Crystal	Symmetry	Case	Method	Result
MgCdSSe	P4/mmm	-	WC	formation energy from the elements -0.98 eV/atom
spinel Ge2SiN4	-	+3% biaxial strain in the (111) plane	PET-OMat-S (machine-learned potential)	average volume per atom 10.1 Å³ per atom